First-principles data

intermetallic Sc4AgZn3 [P4/mmm, #123]
functional: DFT-r2SCAN
width of hyperbolic range: 0.00 eV
mean interband ε2 from 800 to 2500 nm: 20

La3Ni4Si2 (lanthanum nickel silicide) [C2/m, #12]
functional: DFT-r2SCAN
width of hyperbolic range: 0.00 eV
mean interband ε2 from 800 to 2500 nm: 37

intermetallic Pt5Ag6 [C2/m, #12]
functional: DFT-r2SCAN
width of hyperbolic range: 0.00 eV
mean interband ε2 from 800 to 2500 nm: 37

intermetallic Na3Ba7Pd2 [Cmmm, #65]
functional: DFT-r2SCAN
width of hyperbolic range: 0.00 eV
mean interband ε2 from 800 to 2500 nm: 24

intermetallic Y2Pd3AuSn4 [P-4m2, #115]
functional: DFT-r2SCAN
width of hyperbolic range: 0.00 eV
mean interband ε2 from 800 to 2500 nm: 24

ordered Sr2Mg0.5Zn0.5 [P4/mmm, #123]
functional: DFT-r2SCAN
width of hyperbolic range: 0.00 eV
mean interband ε2 from 800 to 2500 nm: 23

intermetallic MgFe4Al8 [I4/mmm, #139]
functional: DFT-r2SCAN
width of hyperbolic range: 0.00 eV
mean interband ε2 from 800 to 2500 nm: 34

LaZn11 [I41/amd]
functional: DFT-r2SCAN
width of hyperbolic range: 0.00 eV
mean interband ε2 from 800 to 2500 nm: 50

intermetallic CaHfAu4 [P4/mmm, #123]
functional: DFT-r2SCAN
width of hyperbolic range: 0.00 eV
mean interband ε2 from 800 to 2500 nm: 26

intermetallic Mg3Ni [P4_2/mnm, #136]
functional: DFT-r2SCAN
width of hyperbolic range: 0.00 eV
mean interband ε2 from 800 to 2500 nm: 36

intermetallic La2Pd3PtAl2 [P3m1, #156]
functional: DFT-r2SCAN
width of hyperbolic range: 0.00 eV
mean interband ε2 from 800 to 2500 nm: 33

La2MgPt2Al3 [Cm]
functional: DFT-r2SCAN
width of hyperbolic range: 0.00 eV
mean interband ε2 from 800 to 2500 nm: 31

intermetallic CaLaPtGa [Amm2, #38]
functional: DFT-r2SCAN
width of hyperbolic range: 0.00 eV
mean interband ε2 from 800 to 2500 nm: 40

HfTiW14 [Cmmm]
functional: DFT-r2SCAN
width of hyperbolic range: 0.00 eV
mean interband ε2 from 800 to 2500 nm: 38

NiAuBi3 [C2/m]
functional: DFT-r2SCAN
width of hyperbolic range: 0.00 eV
mean interband ε2 from 800 to 2500 nm: 44

intermetallic Y3Ag2Zn7 [R-3m, #166]
functional: DFT-r2SCAN
width of hyperbolic range: 0.00 eV
mean interband ε2 from 800 to 2500 nm: 46